DFT results

[HSE06] NaK2F3 (I4/mmm) (remark: doubtful): directionally averaged hole effective mass (harmonic mean) = 4.002 m0
[HSE06] monoclinic VH4O2Br2 (C2/m) (remark: not the ground state): theoretical energy gap = 3.53 eV
[MACE-MPA-0 (machine-learned potential)] hexagonal TaSnSe2 (P-6m2), ε_[1-100] = -1.5%, uniaxial: lowest ω_opt(Γ) (< 0 if imaginary) = 26.02 cm⁻¹
[HSE06] Li2GaScO4 (P2/m): electron band mass = 0.49 m0